## zirconium carbide (ZrC) (Fm-3m, No. 225), Ir at an interstitial site (Ir_i)
RPBE on r²SCAN geometries results
remark: not checked against measurements; it pushes an atom of C off its site
solution energy of Ir relative to bulk Ir: 6.72 eV

## ruthenium silicide (RuSi) (Pm-3m, No. 221), Si-site K (K_Si)
RPBE on r²SCAN geometries results
remark: not checked against measurements; may not be converged with the cell's size
heat of solution of potassium (references: bulk K and bulk Si): 5.05 eV